## Pd on the Rh(100) seed (0.02 ML/s deposition at 418 K)
VASP (PBE) results
adatom diffusion barrier on a flat terrace: 0.694 eV
log₁₀ of the surface density of islands in 1/cm²: 12.13
fraction of the seed layer still exposed at 1 ML: 9.40 %
atoms exchanged into the seed: 0.0 %

## Pd(100) homoepitaxy at 350 K and a deposition rate of 0.05 ML/s
VASP (PBE) results
adatom diffusion barrier on a flat terrace: 0.737 eV
step-descent barrier: 0.901 eV
log₁₀ of the surface density of islands in 1/cm²: 13.01
fraction of the seed layer still exposed at 1 ML: 29.5 %
atoms exchanged into the seed: 0.0 %

## Au on the Pd(100) seed (0.2 ML/s deposition at 350 K)
PBE results
adatom diffusion barrier on a flat terrace: 0.594 eV
step-descent barrier: 0.502 eV

## Cu on the Rh(100) seed (0.5 ML/s deposition at 400 K)
VASP (PBE) results
adatom diffusion barrier on a flat terrace: 0.561 eV
step-descent barrier: 0.402 eV
log₁₀ of the surface density of islands in 1/cm²: 12.53
fraction of the seed layer still exposed at 1 ML: 7.63 %
atoms exchanged into the seed: 0.0 %

## homoepitaxial Ag(100) film grown at 0.1 ML/s, 285 K and +2% strain
VASP (PBE) results
adatom diffusion barrier on a flat terrace: 0.470 eV
step-descent barrier: 0.600 eV
log₁₀ of the surface density of islands in 1/cm²: 12.37
fraction of the seed layer still exposed at 1 ML: 30.4 %
atoms exchanged into the seed: 0.0 %

## Rh on Rh(100), at 490 K and 0.03 ML/s
VASP (PBE) results
adatom diffusion barrier on a flat terrace: 0.800 eV
step-descent barrier: 1.03 eV
log₁₀ of the surface density of islands in 1/cm²: 12.54
fraction of the seed layer still exposed at 1 ML: 31.1 %
atoms exchanged into the seed: 0.0 %

## Cu(100) homoepitaxy at 355 K and a deposition rate of 0.3 ML/s
VASP (PBE) results
adatom diffusion barrier on a flat terrace: 0.547 eV
log₁₀ of the surface density of islands in 1/cm²: 12.66
fraction of the seed layer still exposed at 1 ML: 28.6 %
atoms exchanged into the seed: 0.0 %

## Ag on the Pd(100) seed (100 ML/s deposition at 380 K)
VASP (PBE) results
adatom diffusion barrier on a flat terrace: 0.474 eV
step-descent barrier: 0.469 eV
log₁₀ of the surface density of islands in 1/cm²: 12.86
fraction of the seed layer still exposed at 1 ML: 18.4 %
atoms exchanged into the seed: 0.0 %

## Cu/Pd(100) (ε = −2%, T = 290 K, F = 0.001 ML/s)
VASP (PBE) results
adatom diffusion barrier on a flat terrace: 0.631 eV
step-descent barrier: 0.490 eV
log₁₀ of the surface density of islands in 1/cm²: 12.78
fraction of the seed layer still exposed at 1 ML: 1.25 %
atoms exchanged into the seed: 0.0 %

## homoepitaxial Al(100) film grown at 100 ML/s, 540 K and −2% strain
PBE results
adatom diffusion barrier on a flat terrace: 0.508 eV
step-descent barrier: 0.563 eV